2H-MoS2 (P63/mmc) with Fe on 4.17% of the Mo sites (7.7×10²⁰ cm⁻³), bulk layered crystal, periodic array of neutral dopants, at the undoped r2SCAN+rVV10 lattice, site symmetry mm2, no spin-orbit coupling
functional: LAK on r2SCAN+rVV10 geometries
remark: not checked against measurements; another form is close in energy, and other methods may prefer it
valence-band shift ΔEv relative to the undoped crystal, aligned at the host cores: -0.016 eV
unfolded spectral weight of the valence band maximum: 72 %
Fe share of the VB edge: 7.7 %
VBM exchange splitting ΔEex (minority − majority): -0.041 eV
CBM energy of the doped crystal relative to the pristine CBM, after alignment at the host cores: 0.006 eV
unfolded spectral weight of the conduction band minimum: 80 %

F-43m InSb host with oxygen incorporated at 1.56% of the antimony lattice positions (2.3×10²⁰ cm⁻³), periodic array of neutral dopants, at the undoped r2SCAN+rVV10 lattice, no spin-orbit coupling
functional: LAK on r2SCAN geometries
remark: not checked against measurements
valence-band shift ΔEv relative to the undoped crystal, aligned at the host cores: -0.031 eV
unfolded spectral weight of the valence band maximum: 93 %
O share of the VB edge: 0.4 %